compound, symmetry, case, theory, result
Sr2PAt, R-3m, -, r²SCAN, ⟨ε∞⟩ 5.379; zero-frequency electronic refractive index (directional average) 2.319; extraordinary minus ordinary refractive index -0.045
BaYAgTe3, "Cmcm, orthorhombic", -, r²SCAN, calculated band gap 1.09 eV
chalcopyrite BeSiN2, I-42d, -, QSGW, calculated band gap 5.90 eV
ZrVNb2N4, "Pmm2, orthorhombic", in the unit cell of ZrTaNb2N4, PBEsol, density of states N(E) averaged over approximately EF ± 0.2 eV 0.471 states/eV per atom